HSE06-D3//r2SCAN+rVV10 gives acetic acid adsorbed on β-Si3N4(10-10) with 4.5 NH2 and 4.5 NH per nm² (coverage 0.76 × 10¹⁴ cm⁻², molecular state) (remark: not checked against measurements) an adsorption energy (negative if bound) of -1.01 eV.
optB88-vdW//rev-vdW-DF2 predicts that atomic Cl on the (100) facet of CoSi terminated by both Co and Si, precovered with 3.4 CO per square nanometre (in-plane cell area 1.17 nm²) (remark: the same calculation in rev-vdW-DF2 missed its lab check on clean surfaces) has an adsorption energy E$_{ads}$ (negative = bound) of -3.50 eV and a coverage-induced change in adsorption energy from the clean surface (positive if weaker) of -0.09 eV.
RPBE-D3//r2SCAN+rVV10 gives SF$_{6}$ adsorbed on the clean Cu$_{2}$O(111) surface (coverage 0.81 × 10¹⁴ cm⁻², molecular state) (remark: not checked against measurements; at best metastable, as a reacted form is lower in r2SCAN+rVV10) an adsorption energy (negative if bound) of -0.28 eV.
HSE06-D3//r2SCAN+rVV10 predicts that AlMe2(OiPr) adsorbed on hydroxylated wurtzite ZnO(0001), with 5.6 bridging OH per nm² (coverage 0.92 per nm², intact) (remark: not checked against measurements; the slab has an unscreened polarization field; counts from the monomer, though the vapour can be largely dimers; a bond of the surface opens) has an adsorption energy (negative if bound) of -3.10 eV.
RPBE//rev-vdW-DF2 predicts that Ru(dmpd)2 adsorbed on Ru(10-15) precovered with 11.8 H per nm² (1.69 nm² cell, dmpd: 2,4-dimethylpentadienyl) (remark: the same calculation in rev-vdW-DF2 missed its lab check on clean surfaces; an adsorbed state may be short-lived) has an adsorption energy E$_{ads}$ (negative = bound) of 1.29 eV.
optB88-vdW//rev-vdW-DF2 predicts that adsorbed CH$_{3}$ on the Al-terminated (110) surface of Al$_{3}$Ta at a preadsorbed Al coverage of 17.2 atoms nm⁻² (in-plane cell area 1.4 nm²) (remark: the same calculation in rev-vdW-DF2 missed its lab check on clean surfaces; the surface itself rearranges) has an adsorption energy E$_{ads}$ (negative = bound) of -1.98 eV and a coverage-induced change in adsorption energy from the clean surface (positive if weaker) of 0.16 eV.
r2SCAN+rVV10 predicts that Cl2 adsorbed on hydroxylated β-Ga2O3(010), with 5.8 terminal OH and 5.8 bridging OH per nm² (coverage 0.73 per nm², intact) (remark: not checked against measurements) has an adsorption energy (negative if bound) of -0.55 eV.
rev-vdW-DF2 predicts that Al(N(CH3)2)3 adsorbed on Al-terminated RuAl(100) precovered with 1.9 chd per nm² (1.61 nm² cell, chd: 1,3-cyclohexadiene) (remark: this method missed its lab check on clean surfaces) has an adsorption energy E$_{ads}$ (negative = bound) of -1.31 eV and a coverage-induced change in adsorption energy from the clean surface (positive if weaker) of 1.65 eV.